Simulation summary

Within LDA, CdScInO4 [Imma] is found to have an enthalpy of formation of -2.46 eV/atom.
Within PBEsol, Zr6Ga2FeN3 [C2/m, No. 12] (remark: without LO-TO splitting) is found to have a highest Γ-point phonon frequency of 531 1/cm.
Within r2SCAN, LiLuAg [P-62m] is found to have an atomic volume of 20.9 Å³/atom.
Y3Fe2Zn [P4/mmm, No. 123] was studied in PBEsol+SOC, where its density of states within about 0.2 eV of the Fermi energy equals 1.204 states/eV per atom, its largest single-site spin moment (m_max) equals 2.310 μ_B and its maximum absolute site-resolved orbital moment m_orb equals 0.080 μ_B.
Within r2SCAN, CaF2-type chromium dioxide is found to have an enthalpy of formation of -1.92 eV/atom. Experimentally, CrO2 (P42/mnm) has a formation enthalpy of -598 kJ/mol (298 K).
Within LDA, CoGe2 [Cmce] (+3% biaxial strain in the (100) plane, other dimensions held) is found to have a density of states within about 0.4 eV of the Fermi energy of 0.542 states/eV per atom, a strain energy per atom of 25.12 meV atom⁻¹ and a mean in-plane stress σ∥ (positive = tensile) of 9.083 GPa.
Be3ZnS2Se2 [R3m] (-4.5% biaxial strain in the (0001) plane) was studied in B1WC, where its calculated smallest direct gap equals 2.982 eV.
Mg2CdZnTe4 [Pmm2, No. 25] was studied in PET-MAD-S 1.6 (machine-learned potential), where its atomic volume equals 32.6 Å³/atom.